PET-MAD-S 1.6 (machine-learned potential) run on Ge4SiC in P3m1 finished: mean atomic volume = 18.3 Å3/atom
optB88-vdW run on La2CrCu3P4 in P-4m2 (remark: doubtful) finished: near-Fermi-level density of states (DOS, window half-width ≈ 0.2 eV) = 0.354 states/eV per atom
rev-vdW-DF2 run on Cr3MnSe8 in R-3m, -3% biaxial strain in the (0001) plane finished: near-Fermi-level density of states (DOS, window half-width ≈ 0.4 eV) = 0.604 states/eV per atom, spin polarisation in the vicinity of the Fermi level = 58.58 %, maximum spin magnetic moment on a single atom = 2.864 μ_B, strain energy per atom = 11.44 meV per atom, mean biaxial stress (tension positive) = -3.063 GPa
r2SCAN meta-GGA run on GdCoGe3 in Cmmm finished: mean atomic volume = 18.1 Å3/atom
G0W0+BSE run on Ca3HfSnO7 in I4mm finished: BSE refractive index at 589 nm = 2.034
r2SCAN meta-GGA run on CrIr3 in Pm-3m, [111] axis strained uniaxially by -0.75% finished: a-axis length = 3.800 Å, ρ_calc = 19.03 g/cc, nearest-neighbor distance averaged over all atoms = 2.679 Å, minimum first-shell distance around Ir = 2.679 Å, distance from iridium to the furthest atom in its first coordination sphere = 2.695 Å, ⟨ε⊥⟩ = 0.129 %; vs experiment: unstrained CrIr3 (α', ordered Cu3Au type, Pm-3m): a = 3.801 Å
PET-OMAD-S (machine-learned potential) run on Nb4W2Mo3 in P-3m1 finished: formation energy per atom = -0.08 eV atom⁻¹
DFT-LDA run on Cd3Zn2Se5 in I-4m2 finished: formation energy per atom = -0.50 eV atom⁻¹
HSE06 hybrid DFT run on Ga3Al5N7P in P3m1, +2.25% shear deformation between [1-100] and [0001] finished: near-Fermi-level density of states (DOS, window half-width ≈ 0.4 eV) = 0.044 states/eV per atom
HSE06 hybrid DFT run on PdWS2Se2 in C2/m finished: near-Fermi-level density of states (DOS, window half-width ≈ 0.2 eV) = 0.402 states/eV per atom
PBEsol+D3(BJ) run on SiH2Br2 in C2/c, at a pressure of 2 GPa (remark: doubtful: it relaxed to a cell whose proportions differ from the given one's by over 8%) finished: calculated smallest direct gap = 4.156 eV
vdW-DF2 run on CdBr3 in C2 (remark: doubtful: it relaxed to a cell whose proportions differ from the given one's by over 8%) finished: CBM effective mass = 1.06 m₀